DFT results

ZrMo3Ga2C2 (P3m1) by PBEsol -> lowest optical phonon frequency at Γ (imaginary shown as negative) 82.46 cm⁻¹, ρ_ab (phonon-limited, 300 K) 27.73 uOhm cm, e-ph resistivity at 300 K (I ∥ c) 280.4 uOhm cm, electron-phonon coupling constant λ 0.595, electron mean free path (EMFP) at 300 K 3.686 nm
Ca2ScNbO6 (Fm-3m) by PBEsol -> lowest optical phonon frequency at Γ (imaginary shown as negative) -230.2 cm⁻¹, orientationally averaged electronic relative permittivity ε_r,∞ 5.016, mean long-wavelength refractive index 2.240, birefringence (n_e − n_o) 0.000